HISS gives O at an interstitial site in amorphous InGaZnO4 formed by cooling at 270 K/ps (at a site where it rests at charge 0 as a peroxide ion, with O bonded to Ga at 2.10 Å, In at 2.19 Å, Ga at 2.28 Å, and O bonded to In at 2.22 Å, In at 2.24 Å, Fermi level at the conduction band minimum, against ½O2) (remark: a learned potential made the glass; not checked against measurements, and a related check on crystals missed; a single hole may be bound too weakly; one site in one model; includes a lasting rearrangement of the glass) an energy of formation for charge state -1 of -0.34 eV.